Calculated properties

HfO2 [Pca21], N on O's site next to N on O's site, charge -1, spin 1/2, on the O site with 3 Hf at a mean 2.10 Å and the O site with 4 Hf at a mean 2.18 Å, about C1 symmetry, nucleus: Hf with 6 O at 2.02 to 2.24 Å and 1 N at 2.17 Å, 2.17 Å from the atom with the most spin by DFT-HSE06 (remark: this charge is never the stable one; the electron may be partly the host's own; the isotropic part lacks core polarization) => ¹⁷⁷Hf HFC principal value Aii (lowest in magnitude) -17.6 MHz, intermediate-magnitude principal value of the ¹⁷⁷Hf hyperfine tensor -18.8 MHz, hafnium-177 hyperfine interaction tensor eigenvalue farthest from zero -20.2 MHz